First-principles data

Formula	Space group	Method	Optical dielectric constant (real part, 633 nm)	Dielectric loss factor ε″ at 633 nm wavelength
Y3CBiN	#164	r²SCAN	1.6	11
ZnCuPtMn	#216	r²SCAN	-4.0	18
AuPtNi2	#123	r²SCAN	-14	17
AuPd2Mg6	#164	r²SCAN	-16	13
In2Pd9Ta	#123	r²SCAN	-2.8	41
Ga3RuCo2	#123	r²SCAN	-0.46	17
GaTa4C2As	#187	r²SCAN	4.1	20
Ga5RuCa	#123	r²SCAN	-3.7	26
Zn5ScCa4	#123	r²SCAN	-2.4	7.6
SnRhAs	#14	r²SCAN	7.3	16
Mn2FeRh	I-4m2	r²SCAN	4.7	25
SnPd2BaS4	#121	r²SCAN	3.3	6.7
PdRuY2	#123	r²SCAN	-3.6	16
RhCoMnTi	#216	r²SCAN	25	31
AlAg5	#10	r²SCAN	-18	8.1
TmCr2Si2	I4/mmm	r²SCAN	9.5	28
Cu9Mg2Pr	#194	r²SCAN	-14	9.2
IrCuGe4	I4/mcm	r²SCAN	10	33
HfCoRh2	P4/mmm	r²SCAN	15	19
Mo5V2	#12	r²SCAN	-0.21	28
Nb4InO5F	#123	r²SCAN	10	14
Ga2Ru2BaC	#123	r²SCAN	1.3	17
Zn2Y	#74	r²SCAN	-6.2	12
ZrHf2	#63	r²SCAN	1.7	29
Bi4AuPd5	#79	r²SCAN	-16	27
PtGd	#62	r²SCAN	5.0	14
GaIrTi2	#65	r²SCAN	2.9	23
Cu3AsSe4	I-42m	r²SCAN	7.5	8.1
SrRhGe2Si	I4mm	r²SCAN	-9.1	13
AuSc4C2As	#187	r²SCAN	14	21
ScNi3B2	Imma	r²SCAN	-3.4	16
MgSiB	#160	r²SCAN	4.4	6.1